Computed values

compound & symmetry & system & method & remark & highest optical phonon frequency at Γ [cm^-1] \\
\hline
tetragonal Ru6WNbSi4 & No. 139 & external pressure of 2 GPa & PET-OMat-S (machine-learned potential) & without LO-TO splitting & 403 \\
tetragonal PtRu & No. 123 & - & DFT-r2SCAN & without LO-TO splitting & 205 \\
tetragonal CuSc2La & No. 99 & - & SevenNet-l3i5 (machine-learned potential) & without LO-TO splitting & 185 \\
MoB3 & R-3m & +0.8% biaxial strain in the (0001) plane & DFT-r2SCAN & without LO-TO splitting & 930 \\
AuCrO2 & P63/mmc & - & DFT-HSE06 & not the ground state; without LO-TO splitting & 708 \\
Na2SrSnTe4 & I-42m & - & DFT-PBEsol & without LO-TO splitting & 181 \\
cubic AlMn2Mo & No. 225 & - & vdW-DF2 & without LO-TO splitting & 324 \\
Hf2ZrSe4Te2 & P3m1 & - & r2SCAN+D3(BJ) & without LO-TO splitting & 251 \\